## interstitial O near the Si4O5N2/Si(001) interface, 5.0 Å into the amorphous Si4O5N2 from interface 2, bonded to 1 N + 1 Si at charge 0, bonded to 2 Si at charge -2, Fermi level at the VBM of Si, against O2 molecules
r²SCAN results
remark: one site in one model; not checked against measurements
formation energy (q = 0): -0.07 eV

## aqueous reaction H3PO4 + Hf(NH2)3(NHHf(NH2)3) → Hf(NH2)4 + P(O)(OH)2(OHf(NH2)3), undissociated species, c = 1 mol/L, pure H2O as implicit solvent only
PBE0-D3(BJ)/SMD//B3LYP-D4 results
remark: checked against only a few measurements
ΔG at 25 °C: -143.9 kJ/mol

## threefold-coordinated C atom with one dangling bond and three Si neighbours, near the interface between Al2O3 and 4H-SiC(0001), 1.0 Å into the 4H-SiC from interface 2, the C face, (000-1), of 4H-SiC against Al2O3, total charge 0, reaction: among the atoms of C• + H2, a step that breaks C-H and Al-H and forms C-H, Al-H and Al-H
HSE06 results
remark: one path at one site in one model; the dangling bond's spin starts on another atom; an end point may not be fully relaxed; the path dips below its start; this method missed its lab check
energy of reaction (final minus initial state): -0.60 eV

## clean Ir(111) surface, O atom (in O2; bonded to O, and to 2 Ir of the surface) of reacted O3 (split into O2 (on Ir) and O (on Ir)), coverage 0.98 × 10¹⁴ cm⁻²
r²SCAN on r²SCAN+rVV10 geometries results
remark: other products may be lower
ground-state QTAIM charge of O: -0.42 e
Bader charge of O with the core hole (hole charge included): -0.35 e
core-hole-induced increase in the adsorbate's Bader electron count (overestimates CT): 0.86

## clean Mo(110) surface, F atom (in CF; bonded to C) of reacted CF2 (split into CF (on Mo) and F (on Mo)), coverage 0.89 × 10¹⁴ cm⁻²
r²SCAN ΔSCF on r²SCAN+rVV10 geometries results
remark: not checked against measurements; other products may be lower
F 1s binding energy shift relative to F bonded to C in gas-phase CF2 (work function of the adsorbate-free surface added): -5.70 eV
F 1s binding-energy shift excluding final-state relaxation, relative to F bound to C in gaseous CF2 and aligned to the vacuum level by adding the adsorbate-free work function: -1.75 eV
F 1s final-state shift (screening part only) vs. C-bonded F in CF2(g), after adding the adsorbate-free surface work function: -3.95 eV

## reaction EtCpH* → (EtCp)* + H* on Si-terminated NiSi2(111), EtCpH: 1-ethylcyclopentadiene
rev-vdW-DF2 results
remark: not checked against measurements
energy change of the surface reaction, each species adsorbed on its own: 0.22 eV

## clean Si0.5Ge0.5(001)-(2×1), reaction SiH4(g) → SiH3* + H* (dissociative adsorption) at the two atoms of one dimer (bare Si and bare Si), slab model with a 2.46 nm² lateral cell
r²SCAN+rVV10 results
remark: one random arrangement of the alloy
zero-point vibrational contribution to the activation energy out of the adsorbed precursor state: -0.02 eV
difference in zero-point energy between the transition state and the separated reactants: 0.02 eV
ΔE_ZPE of adsorption, prior to reaction: 0.04 eV
ZPE(product) − ZPE(separated reactants): 0.06 eV

## gaseous phenol⁺, doublet, cation of: phenol
ωB97X-D3(BJ) results
min. Hirshfeld spin pop., single CH unit: -0.02
highest integrated spin density on one CH moiety (Hirshfeld partitioning): 0.34

## indium gallium zinc oxide (InGaZnO4) (P2/m, No. 10), Se_O center, Ga and Zn ordered in rows, charge +3, spin 1/2, on the O site with 1 Ga and 3 In at a mean 2.15 Å, about C1 symmetry, nucleus: In with 6 O at 2.14 to 2.22 Å, 4.19 Å from the atom with the most spin
r²SCAN on HSE06 geometries results
remark: this charge is never the stable one; the isotropic part lacks core polarization
Fermi contact hyperfine parameter a of ¹¹⁵In: 51.8 MHz
axial hyperfine parameter b for indium-115 (with A∥ = a + 2b): 7.63 MHz

## reaction 5 MoCl4(g) + 16 SiHCl3(g) → Mo5Si3(s) + 13 SiCl4(g) + 16 HCl(g)
r²SCAN+rVV10//rev-vdW-DF2 results
remark: this method missed its lab check, putting depositions too far uphill
electronic energy of reaction: -2.29 eV
ΔrG at 200 °C, pi = 1 bar for every gas: -5.48 eV
ΔrG at 300 °C, pi = 1 bar for every gas: -6.10 eV
ΔrG at 400 °C, pi = 1 bar for every gas: -6.71 eV

## clean (2 × 1) Si(001) surface, band of the bend of SiH bonded to two Cl and Si (the lower in wavenumber of 2 such; one mode per cell) at the reacting site after the step SiH2Cl2(g) → SiHCl2* + H* (at the two atoms of one dimer (bare Si and bare Si)), computational cell 2.4 nm² in area
r²SCAN+rVV10 results
remark: the product may have lower forms
harmonic vibrational wavenumber ν̃: 744 cm⁻¹
harmonic wavenumber ν̃ of the deuterated analogue (D instead of H): 580 cm⁻¹

## α-quartz SiO2 (P3221), Cr on Si's site, charge -1, spin 3/2, about C2 symmetry, nucleus: O with 2 Si at 1.60 to 1.63 Å, 3.62 Å from the atom with the most spin, mean of 2 alike
HSE06 results
a_iso(¹⁷O): -0.72 MHz
A_dip(¹⁷O) (A∥ = A_iso + 2A_dip): -0.24 MHz
e²qQ/h for ¹⁷O: -5.59 MHz
asymmetry parameter η: 0.12
spin-up minus spin-down electron count in the atom's Voronoi cell: 0.001 electrons
local p-channel spin population (PAW-sphere projection): 0.001 electrons

## overall reaction WF6(g) + (7/4) Si2H6(g) = WSi2(s) + (3/2) SiF4(g) + (21/4) H2(g)
rev-vdW-DF2 results
remark: this method missed its lab check, putting depositions too far uphill
electronic energy of reaction: -6.52 eV
ΔrG at 200 °C, pi = 1 bar for every gas: -8.51 eV
ΔrG at 300 °C, pi = 1 bar for every gas: -8.89 eV
ΔrG at 400 °C, pi = 1 bar for every gas: -9.27 eV

## the reaction CH2* + O* → CH* + OH* on Rh(211)
r²SCAN+rVV10//rev-vdW-DF2 results
remark: not checked against measurements; the slab's lower magnetic state isn't used
energy change of the surface reaction, each species adsorbed on its own: -0.84 eV

## the product complex of the gas-phase ligand exchange RhCl(PF3)2 + Si2H6 → RhH(PF3)2 + SiH3SiH2Cl, singlet
ωB97X-D3(BJ) results
entropy minus the summed entropies of the isolated reactants, all at 1 bar and 298 K: -177.1 J/(mol K)
r(Rh-Si) for the shorter additional inter-reactant bond: 2.42 Å
MBO(Rh–Si) for the shorter additional inter-reactant bond: 0.57
Rh···Si separation in the longer of the additional bonds joining the reactants: 2.50 Å
MBO(Rh–Si) for the longer additional inter-reactant bond: 0.49
r(Rh-H) for the shorter additional inter-reactant bond: 1.72 Å

## gas-phase reaction HfCp2Me2 + NH3 → HfCp2Me(NH2) + CH4
r²SCAN-D4//PBE0-D3(BJ) results
remark: not checked against measurements
reaction enthalpy at 298 K: -111.2 kJ/mol

## β-Si3N4(0001) with 6.0 Cl and 6.0 NH per nm², recoil ejection of NH from the surface, NH with 2 N-Si bonds to the surface given 11.86 eV of translational energy straight out along the normal, its N starting 1.88 Å under the highest atom, single run in a 1.50 nm² cell at 0 K
r²SCAN molecular dynamics results
out-of-plane translational kinetic energy of the NH group at time 4.51 fs: 9.52 eV
out-of-plane translational kinetic energy of the NH group at time 9.86 fs: 5.26 eV
out-of-plane translational kinetic energy of the NH group at time 17.16 fs: 2.44 eV
out-of-plane translational kinetic energy of the NH group at time 27.68 fs: 1.13 eV
out-of-plane translational kinetic energy of the NH group at time 42.75 fs: 0.48 eV
out-of-plane translational kinetic energy of the NH group at time 85.84 fs: 0.02 eV

## a-In–Ga–Zn–O with cation ratio In:Ga:Zn = 3:1:1, Ga atom (with a share of the trapped electrons; neighbours O at 1.92, 1.94 and 2.04 Å; nearest metal In at 2.76 Å; 1.43 Å from the defect) at an O vacancy holding one H (charge -1; as H on metal; the missing O was bonded to 3 In and 1 Ga; nearest metals Ga at 1.4 Å, In at 2.0 Å, In at 2.5 Å, In at 3.6 Å and Ga at 3.9 Å)
LAK ΔSCF on r²SCAN geometries results
remark: not checked against measurements; a learned potential made the glass; metals trap two of the electrons, and in HSE06 such forms are almost never as stable as charge +1; without the cell's charged background, about 0.2 eV higher per unit of positive charge
XPS chemical shift ΔEb of the Ga 2p level relative to its mean in the defect-free film: -0.02 eV

## SiO2 on (111) silicon (model 2), O atom (bonded to 2 Si at 1.62 Å with an angle of 144°; 5.5 Å into the amorphous SiO2 from the interface) in a stack
r²SCAN ΔSCF on HSE06 geometries results
remark: atoms' shifts narrowly missed their lab check; one small model of the interface
O 1s chemical shift from the average binding energy in the bulk-like region of the amorphous SiO2: 0.07 eV

## gaseous AlH3(NH3), name: amminetrihydridoaluminium
binary-encounter-Bethe (BEB) theory on Hartree-Fock orbitals with an ωB97M-V threshold results
remark: not checked against measurements
total electron impact ionisation cross-section at 100 eV: 7.17 Å²
total electron impact ionisation cross-section at 200 eV: 5.36 Å²
total electron impact ionisation cross-section at 500 eV: 3.01 Å²
total electron impact ionisation cross-section at 1000 eV: 1.80 Å²

## a-In-Zn-O (cation ratio In:Zn = 1:5), O atom (bonded to 4 Zn; 3.91 Å from the defect) at interstitial H (charge +1; as a hydroxyl; nearest metals Zn at 2.4 Å, Zn at 2.4 Å, Zn at 2.6 Å, Zn at 2.7 Å and Zn at 2.7 Å)
HSE06 on r²SCAN geometries results
remark: such values missed their lab check; a learned potential made the glass
¹⁷O quadrupolar coupling constant C_Q: 0.91 MHz

## monoclinic (P21/c) HfO2 with Ce on 12.5% of the cation sites, stress-free, one quasi-random Hf28Ce4O64 cell
LDA results
orientationally averaged static dielectric constant, clamped cell: 19.2
ε_min^S (static, smallest principal value): 16.2
intermediate principal static dielectric constant at constant strain: 19.7
largest principal low-frequency dielectric constant, clamped (fixed strain): 21.8

## the reaction NH2* → NH* + H* on Al/Sc-terminated Al3Sc(111)
rev-vdW-DF2 results
transition-state N–H bond length for the bond being broken: 1.36 Å
ν‡ (magnitude of the imaginary frequency, fixed slab): 1393 cm⁻¹
transition-state net Bader charge of the adsorbate: -1.43 e
ZPVE correction to the forward barrier height: -0.18 eV

## gas-phase elimination of atomic fluorine from CF3CF2CHF2⁺ yielding CHF2CFCF3⁺, parent molecule: 1,1,1,2,2,3,3-heptafluoropropane
ωB97M-V//ωB97X-D3(BJ) results
remark: not checked against measurements
fragmentation energy at 0 K: 2.90 eV

## TiN(111), with a full layer of O in the places of the next N, and H on one O in three, reaction OH* + aniline → NHPh* + H2O, 0.93 nm² cell
r²SCAN+rVV10 results
remark: not checked against measurements
ΔE_rxn (separated reactants → adsorbed products): 0.59 eV
energy of the separated products relative to the separated reactants: 1.29 eV
product desorption energy: 0.70 eV

## aqueous cleavage of the Sn-O bond of Sn(CH3)(OH)2-OSn(OH)2CH3 (a cluster model of a tin-oxo resist) by two HF, route starting with metal binding of the new group, in 1 M pre-associated etchant with 3 extra explicit solvent waters
B3LYP-D4/C-PCM results
remark: this method missed its lab check; the metal has fewer neighbors than in many solids, so may react far more easily than its film; the metal may hold too few waters; ωB97M-V's barriers on metals are below measured ones; forms with a further bridge, which can be much lower, were left out
increase in Gibbs energy at 25 °C across the pair of points setting the barrier in ωB97M-V: 39.3 kJ/mol

## third transition state in the aqueous cleavage of the Ge-N bond of Ge(OH)3-NHGe(OH)3 (a cluster model of the oxidised surface of a nitride of Ge) by HF, 3 further explicit waters, etchant at 1 mol/L, associative path; at this point: Ge-N breaks
B3LYP-D4/C-PCM results
Ge–N(leaving group) distance: 3.063 Å
modulus of the imaginary frequency ωi: 64 cm⁻¹

## bare monoclinic ZrO2(-111), C atom (bonded to H and 2 C; one of 3 alike) of intact adsorbed pyridine, coverage 0.75 per nm²
r²SCAN ΔSCF on r²SCAN+rVV10 geometries results
remark: not checked against measurements
core-level C 1s binding-energy shift (relative to C bonded to H and 2 C in gaseous pyridine, 1.39 and 1.39 Å from its heavy neighbours): 0.11 eV
initial-state part of the C 1s shift (relative to C bonded to H and 2 C in gaseous pyridine, 1.39 and 1.39 Å from its heavy neighbours): 1.23 eV
final-state (screening) part of the C 1s shift (relative to C bonded to H and 2 C in gaseous pyridine, 1.39 and 1.39 Å from its heavy neighbours): -1.12 eV

## amorphous Al2O3 film surface with an areal OH density of 7.2/nm², reaction Si(nPr)Cl3 → Si(nPr)Cl2* + Cl* (Si(nPr)Cl3 = trichloro(propyl)silane), 1.11 nm² of surface per supercell
optB88-vdW//r²SCAN+rVV10 results
remark: r2SCAN+rVV10 missed its lab check on barriers; one patch of a glass that a learned potential made; the slab has a lower form
apparent barrier (transition state vs. separated reactants): -0.08 eV

## gas-phase reaction Sn(NMe2)2(OiPr)2 → Sn(NMe2)2(OiPr) + OiPr
ωB97M-V//PBE0-D3(BJ) results
remark: not checked against measurements
bond dissociation enthalpy, ΔH_298: 321.0 kJ/mol
ΔrG (298 K, 1 bar): 261 kJ/mol
ΔrG (500 K, 1 bar): 218 kJ/mol
ΔrG (700 K, 1 bar): 175 kJ/mol

## second transition state in the aqueous cleavage of the Si-O bond of Si(OH)3-OH by water (helped by H3PO4), 3 further explicit waters, etchant at 1 mol/L, associative path; at this point: H transfer
B3LYP-D4/C-PCM results
Si–O(leaving group) distance: 1.911 Å
modulus of the imaginary frequency ωi: 526 cm⁻¹

## gas-phase dissociative ionization e⁻ + acnac → CH3C(O)CHC(CH3)NCH2⁺ + H + 2 e⁻, parent molecule: the neutral radical of the 4-methylamino-3-penten-2-onato ligand
r²SCAN-D4//ωB97X-D3(BJ) results
remark: not checked against measurements
minimum energy thermochemically required for the reaction at 0 K: 9.90 eV